DFT results

Compound  Case  Method  Remark  Adiabatic ionisation energy [eV]
gaseous BMe2(NC4H8)  name: dimethyl(pyrrolidino)borane  PBE0-D3(BJ)//ωB97X-D3(BJ)  not checked against measurements  7.98
gaseous Zr(NMe2)2(O2CH)  name: bis(dimethylamido)(formato)zirconium  ωB97M-V//ωB97X-D3(BJ)  not checked against measurements  5.20
gaseous Ta(CH2SiMe3)Cl4  name: tetrachloro(trimethylsilylmethyl)tantalum  ωB97M-V//ωB97X-D3(BJ)  not checked against measurements; the ion is at best metastable  9.12
gaseous Co(C2Me2)(CO)2  name: (2-butyne)dicarbonylcobalt  ωB97M-V//ωB97X-D3(BJ)  not checked against measurements  6.51